ordered Ba0.5Ca0.5Ge2S5 (space group No. 1)
functional: DFT (PBEsol)
remark: doubtful
static dielectric constant: 17.7

Ga5AlN6 (space group No. 25)
functional: DFT (r2SCAN)
static dielectric constant: 9.5

LaAlB2O6 (space group No. 148)
functional: r2SCAN+D3(BJ)-ATM
static dielectric constant: 14.9

ordered Ta0.5Nb0.5CoSi (space group No. 115), (001) biaxial strain, ε_∥ = +1.5%, ε_⊥ = 0
functional: DFT (r2SCAN)
static dielectric constant: 30.5